Computed values

We ran PBEsol on the (001) surface of rock-salt RbF (space group Fm-3m) (17.2 Å film) and found that its ionization potential (IP) is 5.40 eV.